DFT results

* amorphous indium gallium oxide with an atomic In:Ga ratio of 1:1, In atom (neighbours O at 2.07, 2.13, 2.21, 2.23, 2.27 and 2.30 Å; nearest metal Ga at 3.02 Å; 4.58 Å from the defect) at an O vacancy with one H 3.1 Å away (charge 0; as H on metal; the missing O was bonded to 1 In and 2 Ga; the metals nearest to the vacant site are Ga at 1.9 Å, Ga at 2.2 Å, In at 2.2 Å, Ga at 2.6 Å and Ga at 3.5 Å): LAK on r²SCAN geometries (remark: not checked against measurements; a learned potential made the glass; it may ionize in a larger cell; the isotropic part lacks core polarization; this form is never the stable one in HSE06) isotropic hyperfine constant A<sub>iso</sub> of ¹¹⁵In 106 MHz, principal value of A(¹¹⁵In) with the smallest magnitude 104 MHz, A<sub>mid</sub>(¹¹⁵In) (hyperfine principal value of intermediate magnitude) 104 MHz, ¹¹⁵In hyperfine coupling tensor principal component (largest in magnitude) 109 MHz